Computed values

At the r²SCAN level, Sr2InTaO6 in I4/m shows a calculated density of 7.01 g/cm3, a ΔE vs. competing phases of 7 meV/atom and an atomisation energy per atom of 6.07 eV per atom.
According to r2SCAN+rVV10, AcHgTl in P63mc has an incompressibility of 56 GPa.
At the r²SCAN level, a (011)-oriented C1 P2 Sc6 surface in P2_1/c shows a work function φ of 3.45 eV.
At the r2SCAN+rVV10 level, BiBO3 (bismuth orthoborate) in P2_1/c shows a magnetic moment of 0.00 μB/atom.